First-principles data

When the initial uptake of MoO2Br2 with no inhibitor on bare TiN(100) vs. amorphous Al<sub>2</sub>O<sub>3</sub> (7.2 OH nm⁻²) (P<sub>prec</sub> = 10 Pa) is calculated with transition-state theory on optB88-vdW//r2SCAN+rVV10 (no better than guessing on published processes) (remark: r2SCAN+rVV10 missed its lab check on sticking probabilities; first steps on ideal surfaces, not a film's selectivity; one patch of a glass that a learned potential made; the slab has a lower form; this approach missed its lab check on selectivity; uptake on TiN(100) may be too high), the log10 of the uptake rate on TiN(100) over that on Al2O3 (250 °C) is 0.0, the log10 of the uptake rate on TiN(100) over that on Al2O3 (400 °C) is 0.0 and the log10 of the uptake rate on TiN(100) over that on Al2O3 (550 °C) is 0.1.